crystal & system & theory & remark & IR intensity per cell with the field normal to the surface [km/mol] \\
\hline
amorphous SiO2 with 4.1 OH per nm² & band of the rock of CH3 bonded to C (mixed with the N-C stretch of CH2 bonded to C and N; C-C stretch of CH3 bonded to C; the 3rd highest in wavenumber of 4 such; one mode per cell) at the reacting site after the step O-H* + Hf(NEtMe)4 → O-Hf(NEtMe)3* + HNEtMe, 1.5 nm² cell & r²SCAN+rVV10 & not checked against measurements; one small patch, and a learned potential made the glass; the product may have lower forms & 3.8 \\